At the ωB97X-D3(BJ) level, the reactant adduct in the vapor-phase ligand-exchange step HfCl₄ + Zn(C₂H₅)₂ → Hf(C₂H₅)Cl₃ + Zn(C₂H₅)Cl (singlet spin state) shows a length of the Hf–Cl bond that is cleaved in the reaction of 2.39 Å, a bond order (Mayer) of the Hf–Cl bond broken on going from reactants to products of 0.95, a length of the Zn–C bond that is cleaved in the reaction of 2.05 Å, a bond order (Mayer) of the Zn–C bond broken on going from reactants to products of 0.65, a r_Hf–C (bond formed during the reaction) of 2.51 Å and a Mayer bond order (MBO) of the Hf–C bond created during the reaction of 0.41.

At the ωB97X-D3(BJ) level, the gas-phase reaction HfCl4 + SiH3NHSiH3 → Hf(N(SiH3)2)Cl3 + HCl (second reactant: a molecular model of an imide bridge; surface modeled: silicon nitride) shows a d(Hf-Cl) for the reacting bond of reactant 1 of 2.31 Å, a Mayer bond index for the Hf-Cl bond that reacts in the first reactant of 1.17, a Hirshfeld charge of Hf in the first reactant of 0.66 e, an internuclear distance of the reacting H–N bond in the second reactant of 1.01 Å and a Mayer bond order in reactant 2 of the H–N bond involved in the reaction of 0.91.

At the ωB97X-D3(BJ) level, the transition state of the gas-phase reaction HfCp2Cl2 + cyclo[NHSiH2NHSiH2] → Hf(NHSiH2NHSiH2Cl)Cp2Cl (singlet path; second reactant: a molecular model of a silazane ring of two Si; surface modeled: silicon nitride) shows a bond-breaking Hf···Cl distance of 2.72 Å, a Hf-Cl Mayer bond order (breaking bond) of 0.56, a bond-breaking Si···N distance of 1.91 Å, a Si-N Mayer bond order (breaking bond) of 0.74, a r_Hf–N (forming bond) of 2.25 Å and a Mayer bond index for the forming Hf-N bond of 0.55.

According to ωB97X-D3(BJ), gaseous HfCl2(NH2)2⁺ (doublet, cation of: diamidodichlorohafnium) has a center–ligand internuclear distance R(Hf–Cl) of 2.298 Å, a center–ligand internuclear distance R(Hf–N) of 2.077 Å, a ∠Cl–Hf–Cl of 124 deg, a bond angle ∠(Cl–Hf–N) of 111 deg and a ∠N–Hf–N of 81 deg.

According to ωB97X-D3(BJ), the reactant complex of the gas-phase reaction HfCp2Cl2 + SiH(OSiH3)3 → HfHCp2Cl + SiCl(OSiH3)3 (singlet; second reactant: a molecular model of a hydride; surface modeled: silica) has a length of the Hf–Cl bond that is cleaved in the reaction of 2.42 Å, a bond order (Mayer) of the Hf–Cl bond broken on going from reactants to products of 0.91, a length of the Si–H bond that is cleaved in the reaction of 1.47 Å, a bond order (Mayer) of the Si–H bond broken on going from reactants to products of 0.95, a r_Hf–H (bond formed during the reaction) of 3.71 Å and a Mayer bond order (MBO) of the Hf–H bond created during the reaction of 0.00.

At the ωB97X-D3(BJ) level, gaseous HfCl3(OiPr) (name: trichloro(isopropoxo)hafnium) shows a center–ligand internuclear distance R(Hf–Cl) of 2.342 Å, a d(Hf–O) of 1.870 Å, a minimum bond angle θ(Cl–Hf–Cl) of 110 deg, a maximum Cl-Hf-Cl angle of 111 deg, a Cl-Hf-O bond angle (min.) of 108 deg and a maximum Cl-Hf-O angle of 109 deg.

At the ωB97X-D3(BJ) level, the transition state of the gas-phase abstraction HfCl4 + CH3 → HfCl3 + CH3Cl (doublet path) shows a bond-breaking Hf···Cl distance of 2.39 Å, a Hf-Cl Mayer bond order (breaking bond) of 0.91, a r_C–Cl (forming bond) of 1.97 Å and a Mayer bond index for the forming C-Cl bond of 0.62.

At the ωB97X-D3(BJ) level, gaseous HfCl(OMe)3⁺ (doublet, cation of: chlorotrimethoxohafnium) shows a d(Hf–Cl) of 2.330 Å, a shortest central atom–ligand distance d(Hf–O) of 1.874 Å, a longest centre–ligand distance r_max(Hf–O) of 2.194 Å, a Cl-Hf-O bond angle (min.) of 101 deg, a maximum Cl-Hf-O angle of 114 deg and a minimum bond angle θ(O–Hf–O) of 105 deg.

At the ωB97X-D3(BJ) level, gas-phase ligand exchange between HfI₄ and AlCl₃ to form HfClI₃ and AlCl₂I shows a r(Hf–Cl) for the bond formed in the first product of 2.31 Å, a Mayer bond order of the first product's new hafnium–chlorine bond of 1.20 and a Hirshfeld charge of Hf in the first product of 0.45 e.

At the ωB97X-D3(BJ) level, the gas-phase reaction HfCl4 + cyclo[NHSiH2NHSiH2] → Hf(NHSiH2NHSiH2Cl)Cl3 (second reactant: a molecular model of a silazane ring of two Si; surface modeled: silicon nitride) (remark: the new group bends back onto the metal, which a surface may not allow) shows a Hf···Cl distance for the cleaved bond in the product of 5.40 Å, a residual Hf···Cl Mayer bond order in the product after cleavage of that bond of 0.00, a d(Hf–N) of the new bond in the product of 2.04 Å, a Mayer bond index for the Hf-N bond formed in the product of 1.05, a d(Si–Cl) of the new bond in the product of 2.06 Å and a Mayer bond index for the Si-Cl bond formed in the product of 1.15.

At the ωB97X-D3(BJ) level, the gas-phase transition state leading from HfCl₄ + HOSiH₂OSiH₂OH to Hf(OSiH₂OSiH₂OH)Cl₃ + HCl (singlet path; path: direct proton transfer from the second OH; second reactant: a molecular model of a pair of neighbouring silanols; surface modeled: silica) shows a bond-breaking Hf···Cl distance of 2.72 Å, a Hf-Cl Mayer bond order (breaking bond) of 0.46, a H-O distance (shorter breaking bond) of 0.97 Å, a H-O Mayer bond order (shorter breaking bond) of 0.90, a H-O distance (longer breaking bond) of 1.44 Å and a H-O Mayer bond order (longer breaking bond) of 0.19.

At the ωB97X-D3(BJ) level, gaseous HfCl2I (name: dichloroiodohafnium) shows a center–ligand internuclear distance R(Hf–Cl) of 2.324 Å, a d(Hf–I) of 2.657 Å, a ∠Cl–Hf–Cl of 119 deg and a bond angle ∠(Cl–Hf–I) of 120 deg.

At the ωB97X-D3(BJ) level, gaseous HfCl2Br (name: bromodichlorohafnium) shows a center–ligand internuclear distance R(Hf–Cl) of 2.324 Å, a d(Hf–Br) of 2.471 Å, a bond angle ∠(Br–Hf–Cl) of 120 deg and a ∠Cl–Hf–Cl of 120 deg.

According to ωB97X-D3(BJ), the gas-phase transition state leading from HfCl₄ + Si(CH₃)(OSiH₃)₃ to Hf(CH₃)Cl₃ + SiCl(OSiH₃)₃ (singlet path; second reactant: a molecular model of a methyl; surface modeled: a low-k organosilicate) (remark: another of the model's groups binds in the highest saddle, which may lie too low) has a bond-breaking Hf···Cl distance of 2.80 Å, a Hf-Cl Mayer bond order (breaking bond) of 0.30, a bond-breaking Si···C distance of 2.41 Å, a Si-C Mayer bond order (breaking bond) of 0.41, a r_Hf–C (forming bond) of 2.31 Å and a Mayer bond index for the forming Hf-C bond of 0.75.

At the ωB97X-D3(BJ) level, the gas-phase reaction HfCpCl3 + Si(NH2)4 → Hf(NHSi(NH2)3)CpCl2 + HCl (second reactant: a molecular model of an amino group; surface modeled: silicon nitride) shows a d(Hf-Cl) for the reacting bond of reactant 1 of 2.35 Å, a Mayer bond index for the Hf-Cl bond that reacts in the first reactant of 1.10, a Hirshfeld charge of Hf in the first reactant of 0.56 e, an internuclear distance of the reacting H–N bond in the second reactant of 1.01 Å and a Mayer bond order in reactant 2 of the H–N bond involved in the reaction of 0.95.

According to PBE0-D3(BJ), gaseous HfCl4(SMe2) has a d_Hf-Cl (central atom-ligand bond) of 2.329 Å, a d_Hf-S (central atom-ligand bond) of 2.782 Å, a q(Hf) of the central atom, IAO of 1.17 e and a central-atom Hf charge from Bader charge analysis of 2.44 e.

At the ωB97X-D3(BJ) level, the product complex of the gas-phase reaction HfCp2Cl2 + cyclo[NHSiH2NHSiH2] → Hf(cyclo[NSiH2NHSiH2])Cp2Cl + HCl (singlet; second reactant: a molecular model of a silazane ring of two Si; surface modeled: silicon nitride) shows a length of the Hf–Cl bond that is cleaved in the reaction of 3.99 Å, a bond order (Mayer) of the Hf–Cl bond broken on going from reactants to products of 0.12, a length of the H–N bond that is cleaved in the reaction of 1.71 Å, a bond order (Mayer) of the H–N bond broken on going from reactants to products of 0.09, a r_Hf–N (bond formed during the reaction) of 2.10 Å and a Mayer bond order (MBO) of the Hf–N bond created during the reaction of 0.84.

At the ωB97X-D3(BJ) level, the gas-phase ligand exchange HfF4 + AlCl3 → HfClF3 + AlCl2F shows a r(Hf–Cl) for the bond formed in the first product of 2.34 Å, a Mayer bond order of the first product's new hafnium–chlorine bond of 1.08, a Hirshfeld charge of Hf in the first product of 0.96 e, a r(Al–F) for the bond formed in the second product of 1.64 Å, a BO_Mayer(Al–F) of the new bond in product 2 of 1.15 and a Hirshfeld charge on Al in the second product of 0.64 e.

According to PBE0-D3(BJ), gaseous HfCl2(NMe2)2 has a d_Hf-Cl (central atom-ligand bond) of 2.362 Å, a d_Hf-N (central atom-ligand bond) of 1.988 Å, a q(Hf) of the central atom, IAO of 1.29 e and a central-atom Hf charge from Bader charge analysis of 2.42 e.

According to ωB97X-D3(BJ), the gas-phase reaction HfCp2Cl2 + SiH(OSiH3)3 → Hf(Si(OSiH3)3)Cp2Cl + HCl (second reactant: a molecular model of a hydride; surface modeled: silica) has a d(Hf-Cl) for the reacting bond of reactant 1 of 2.41 Å, a Mayer bond index for the Hf-Cl bond that reacts in the first reactant of 1.03, a Hirshfeld charge of Hf in the first reactant of 0.51 e, an internuclear distance of the reacting H–Si bond in the second reactant of 1.47 Å and a Mayer bond order in reactant 2 of the H–Si bond involved in the reaction of 0.97.

According to ωB97X-D3(BJ), the reactant complex of the gas-phase reaction HfCp2Cl2 + Si(OH)2(OSiH3)2 → Hf(OSi(OH)(OSiH3)2)Cp2Cl + HCl (singlet; second reactant: a molecular model of a geminal silanol; surface modeled: silica) has a length of the Hf–Cl bond that is cleaved in the reaction of 2.45 Å, a bond order (Mayer) of the Hf–Cl bond broken on going from reactants to products of 0.88, a length of the H–O bond that is cleaved in the reaction of 0.97 Å, a bond order (Mayer) of the H–O bond broken on going from reactants to products of 0.88, a r_Hf–O (bond formed during the reaction) of 4.27 Å and a Mayer bond order (MBO) of the Hf–O bond created during the reaction of 0.00.

At the ωB97X-D3(BJ) level, the gas-phase reaction HfCpCl3 + Si(OCH3)(OSiH3)3 → Hf(OSi(OSiH3)3)CpCl2 + CH3Cl (second reactant: a molecular model of a methoxy group; surface modeled: silica) shows a d(Hf-Cl) for the reacting bond of reactant 1 of 2.35 Å, a Mayer bond index for the Hf-Cl bond that reacts in the first reactant of 1.10, a Hirshfeld charge of Hf in the first reactant of 0.56 e, an internuclear distance of the reacting C–O bond in the second reactant of 1.42 Å, a Mayer bond order in reactant 2 of the C–O bond involved in the reaction of 0.87 and a carbon partial charge in reactant 2 (Hirshfeld scheme) of -0.02 e.

According to ωB97X-D3(BJ), the reactant complex of the gas-phase reaction HfCl4 + Si(OCH3)(OSiH3)3 → Hf(OSi(OSiH3)3)Cl3 + CH3Cl (singlet; second reactant: a molecular model of a methoxy group; surface modeled: silica) has a length of the Hf–Cl bond that is cleaved in the reaction of 2.42 Å, a bond order (Mayer) of the Hf–Cl bond broken on going from reactants to products of 0.95, a length of the C–O bond that is cleaved in the reaction of 1.44 Å, a bond order (Mayer) of the C–O bond broken on going from reactants to products of 0.82, a r_Hf–O (bond formed during the reaction) of 2.29 Å and a Mayer bond order (MBO) of the Hf–O bond created during the reaction of 0.32.

According to ωB97X-D3(BJ), an intermediate of the gas-phase ligand exchange HfCl4 + Al(CH3)3 → Hf(CH3)Cl3 + Al(CH3)2Cl (singlet, with both the old and the new bonds) has a length of the Hf–Cl bond that is cleaved in the reaction of 2.60 Å, a bond order (Mayer) of the Hf–Cl bond broken on going from reactants to products of 0.51, a length of the Al–C bond that is cleaved in the reaction of 2.01 Å, a bond order (Mayer) of the Al–C bond broken on going from reactants to products of 0.79, a r_Hf–C (bond formed during the reaction) of 2.58 Å and a Mayer bond order (MBO) of the Hf–C bond created during the reaction of 0.39.